First-principles data

r2SCAN run on Zr diffusion along the Σ3 (112)[1-10] symmetric tilt grain boundary in bcc Mo (remark: this method missed its lab check) finished: ΔE_sub of Zr relative to the most stable Zr state there = 0.00 eV, energy of substitutional Zr paired with an Mo-site vacancy, relative to the lowest-energy Zr state there = 2.24 eV